Simulation summary

| Formula | Symmetry | System | Functional | Remark | Result |
|---|---|---|---|---|---|
| KCoO2 | Cmme | Pb substituting for Co, 1 in 8 | DFT (LDA) | - | lattice parameter a 5.282 Å; lattice parameter b 5.294 Å; c-axis lattice parameter 7.936 Å; average distance from the dopant site to its nearest neighbor 2.065 Å; per-atom volume change ΔV/V_0 5.562 % |
| Au2SrO4 | I4_1/a, #88 | neutral oxygen self-interstitial, relative to the pure elements, supercell of 28 atoms | DFT-PBEsol | - | formation energy E_f 1.42 eV |
| FeCo4 | C2/m | - | EAM (force field) | - | mean atomic volume 11.2 A^3/atom |
| MoW2Si6 | Fmmm, #69 | neutral antisite silicon on the tungsten sublattice, 27-atom simulation cell | DFT (LDA) | - | density of states N(E) averaged over approximately E_F ± 0.4 eV 0.239 states/eV per atom |
| A15 niobium-germanium | - | - | DFT-PBE | doubtful | density of states N(E) averaged over approximately E_F ± 0.4 eV 1.032 states/eV per atom |
| Sn2Ni3Ag2(001) surface | C2/m, #12 | film thickness 14.9 Å | DFT-PBE | - | density of states N(E) averaged over approximately E_F ± 0.2 eV 0.658 states/eV per atom |
| Ga2S2Te | I4_1md, #109 | - | DFT-PBEsol | - | lattice parameter a 7.084 Å; c-axis lattice parameter 10.16 Å |
| GaInN2 | P3m1, #156 | nitrogen-site carbon (next to 1 Ga and 3 In), (0001) biaxial strain ε_∥ = +0.75% (ordered-cell indexing), 1 of 18 sublattice sites | LAK | - | M_tot per cell 1 μB; highest spin moment of any atom 0.249 μB |
| Sn3GeSi4C8 | R3m, #160 | - | PET-MAD-S 1.6 (machine-learned potential) | - | mean atomic volume 12.7 A^3/atom |
| NiFe3AsP | Pmn2_1, #31 | - | MACE-MPA-0 (machine-learned potential) | - | bulk modulus 141 GPa |
| GaInSe2 | P6_3mc, #186 | freestanding sheet, 2-layer | rSCAN | doubtful | E_vac − E_VBM 5.70 eV |
| Ge2Sb2S5 | P-3m1, #164 | freestanding sheet, 1-layer | rev-vdW-DF2 | - | formation enthalpy -0.32 eV per atom |
| AlGaYN3 | Cm, #8 | - | DFT-PBE | - | average electron effective mass 0.69 m_e |
| BiInIr(110) surface | F-43m, #216 | film thickness 11.4 Å | PW91 | - | E_vac − E_F 4.36 eV |
| Ti6SeS5 | P-6m2 | neutral S vacancy (site 1 of 3), 36-atom cell | DFT-PBEsol | - | average outward relaxation of the first-neighbor shell around the defect 0.046 Å; maximum change in position of a host atom 0.054 Å |
| NaCl-type magnesium telluride | - | neutral magnesium vacancy, supercell of 54 atoms, under tellurium-rich conditions | r2SCAN+D3(BJ)-ATM | - | formation energy E_f 1.25 eV |